{"formula": "Cd2HgS2Te", "sg": "P3m1", "xc": "PET-MAD-S 1.6 (machine-learned potential)", "remark": "without LO-TO splitting", "maximum zone-center phonon frequency (no LO-TO splitting) [cm^-1]": 279}
{"formula": "VTa₂NbC₄", "sg": "Pmm2, orthorhombic", "case": "neutral vanadium monovacancy, 32-atom host supercell", "xc": "r2SCAN meta-GGA", "DOS within ~0.4 eV of EF [states/eV per atom]": 0.348}
{"formula": "Ti₃MoN₂(100)", "sg": "Imm2, orthorhombic", "case": "8.2 Å thin film", "xc": "DFT-LDA", "DOS within ~0.2 eV of EF [states/eV per atom]": 0.756}
{"formula": "ordered Hf₀.₈Ti₀.₂Se₂", "sg": "C2/m, monoclinic", "case": "Bi at the Hf position (site 2 of 2), with 25% bismuth", "xc": "DFT-LDA", "DOS within ~0.4 eV of EF [states/eV per atom]": 0.226}
{"formula": "phi-AgIn₂(101)", "case": "4.5 Å thin film", "xc": "WC", "calculated bandgap energy [eV]": 0.00, "experimental value": "bulk AgIn2 (C16, I4/mcm): band gap 0 eV (a metal, no gap)"}
{"formula": "In2GaN3", "sg": "P3m1", "case": "neutral Ga vacancy (site 1 of 2), 36-atom cell, from the pure elements", "xc": "SevenNet-0+D3(BJ) (machine-learned potential)", "formation energy [eV]": 6.67}
{"formula": "B2 CoFe", "case": "Ni at the Co position, 1/16 substitution", "xc": "DFT (PBE)", "remark": "doubtful", "DOS within ~0.4 eV of EF [states/eV per atom]": 0.756, "spin polarization near the Fermi level [%]": -59.73}
{"formula": "PbSnTe₂", "sg": "R3̄m, rhombohedral", "xc": "DFT (PBEsol)", "lattice parameter a [angstrom]": 4.501, "c [angstrom]": 22.09}
{"formula": "CuCrS₂(112̄0)", "sg": "R3m, rhombohedral", "case": "3.5 Å thin film", "xc": "r2SCAN meta-GGA", "net magnetic moment μ [μB/atom]": 0.75}
{"formula": "NaSbTe₂(112̄0)", "sg": "R3̄m, rhombohedral", "case": "6.5 Å thin film", "xc": "DFT (PBEsol)", "VBM depth below vacuum [eV]": 4.36}
{"formula": "Mg2SiGeN4", "sg": "Pc", "xc": "DFT (PBEsol)", "mass density [g/cm3]": 3.806, "nearest-neighbor distance averaged over all atoms [angstrom]": 1.843, "lattice parameter a [angstrom]": 5.086, "unit-cell parameter b [angstrom]": 5.387, "c [angstrom]": 8.275, "β angle of the conventional unit cell [deg]": 127.8}
{"formula": "ordered Si₀.₅Ge₀.₅C", "sg": "P31m, trigonal", "xc": "DFT (PBEsol)", "volume per atom [Å³ per atom]": 11.5}